Simulation summary

TASK on r2SCAN geometries predicts that GaAlAs2 (space group P-4m2) with 6.25% of the As atoms replaced by O (1.4×10²¹ cm⁻³) (ordered alloy, periodic array of neutral dopants, at the undoped r2SCAN lattice, site symmetry mm2, no spin-orbit coupling) (remark: not checked against measurements; another form is close in energy, and other methods may prefer it; the conduction band edge is ill-defined) has a shift on doping of the fourth-lowest level into which the conduction band edge splits (majority spin) of 0.622 eV and a spectral weight of the fourth-lowest level into which the conduction band edge splits (majority spin) of 23 %.
TASK on r2SCAN geometries predicts that Zn-substituted 4H-SiC (P63mc, 6.25% of Si atoms replaced, dopant density 3.0×10²¹ cm⁻³) (neutral dopant in a periodic supercell, hexagonal site with 4 C neighbors, undoped r2SCAN lattice parameters, 3m site symmetry, without SOC) (remark: not checked against measurements; another form is close in energy, and other methods may prefer it; its carriers are neither clearly free nor bound) has a shift on doping of the fourth-lowest level into which the conduction band edge splits (minority spin) of 0.774 eV and a spectral weight of the fourth-lowest level into which the conduction band edge splits (minority spin) of 8 %.